DFT results

| Compound | Space group | System | Functional | Remark | Result | experimental value |
|---|---|---|---|---|---|---|
| ordered Ge0.75Si0.25 | P-4m2 | - | Tersoff (force field) | - | volume 22 Å³/atom | - |
| AuCo3Ca2 | R-3m | - | DFT (LDA) | - | magnetic moment 0.6 μB/atom | - |
| YLuPBiO8 | I-4m2 | - | SevenNet-0+D3(BJ) (machine-learned potential) | - | volume 14 Å³/atom | - |
| copper zinc silicon sulfide (Cu2ZnSiS4) | Pc | +1.2% biaxial strain parallel to (100) | hybrid DFT (HSE06) | - | calculated smallest direct gap 2.985 eV | unstrained Cu2ZnSiS4 (wurtz-stannite, Pmn21): smallest direct gap = 3.48 eV (single crystal, E parallel to c, extrapolated to 0 K, piezoreflectance) |
| Hf2In2O7 | C2/m | - | MACE-MPA-0 (machine-learned potential) | - | volume 16 Å³/atom | - |
| YK2O6I | Fm-3m | +1% biaxial strain parallel to (001) | DFT (r2SCAN) | without LO-TO splitting | highest zone-center phonon 781 cm-1 | - |
| Ag3Cs2H5 | C2/m | - | DFT (PBEsol) | - | formation energy 0.0 eV/atom | - |
| orthorhombic Sb2Se3 | Pnma | -1% biaxial strain in the (100) plane | RS-DDH | - | calculated smallest direct gap 1.294 eV | unstrained Sb2Se3 (orthorhombic, Pnma): smallest direct gap = 1.17 eV (298 K) |